First-principles data

Calculations on a neutral vacant titanium site in K2Ag2TiSe4 (C222) (36 atoms per supercell, pure elements as reference) with SOGGA (remark: doubtful: it includes the strain energy of another functional's geometry) yield a defect formation enthalpy ΔHf of 6.8 eV.
With r²SCAN+D3(BJ), we obtain for WVS4 (Pmma) an atomic volume of 18 Å³/atom.
Calculations on the NaLiZnTe2(11-20) surface (P3m1) (slab thickness = 13.3 Å) with optB88-vdW yield an IP of 5.1 eV.
Calculations on the (10-10) surface of Au2Ag7 (P-62m) (13.7 Å film) with r²SCAN+SOC yield a workfunction of 4.5 eV.